Computed values

At the SCAN level, MoTiS<sub>2</sub>Te<sub>2</sub> (space group P-6m2) (remark: doubtful: it includes the strain energy of another functional's geometry) shows a ΔE<sub>f</sub> of -0.68 eV atom⁻¹. Measurements on CaO2 (I4/mmm) find a formation enthalpy of -652.7 kJ/mol, or -2.255 eV/atom (298 K). At the HSE06 hybrid DFT level, CaO<sub>2</sub> (calcium dioxide) (space group I4<sub>1</sub>/amd) (remark: doubtful: it includes the strain energy of another functional's geometry) shows a ΔE<sub>f</sub> of -1.05 eV atom⁻¹. According to r2SCAN+D3(BJ), Bi<sub>7</sub>SbTe<sub>12</sub> (space group Pm) has a ΔE<sub>f</sub> of -0.20 eV atom⁻¹. According to vdW-DF-cx, SnCdBr<sub>6</sub> (space group R-3) has a ΔE<sub>f</sub> of -0.92 eV atom⁻¹. At the BLYP level, Ni<sub>2</sub>CoNb<sub>3</sub>Si<sub>3</sub> (space group P3m1) (remark: doubtful: it includes the strain energy of another functional's geometry) shows a ΔE<sub>f</sub> of -0.14 eV atom⁻¹. At the rev-vdW-DF2 level, In2SSe2 (space group P-3m1) shows a ΔE<sub>f</sub> of -0.51 eV atom⁻¹. According to PET-OMat-S (machine-learned potential), Cr<sub>3</sub>V<sub>3</sub>Ge<sub>2</sub> (space group R32) has a ΔE<sub>f</sub> of -0.27 eV atom⁻¹. According to DFT (PBEsol), Co6CuNi5 (space group Immm) has a ΔE<sub>f</sub> of 0.04 eV atom⁻¹.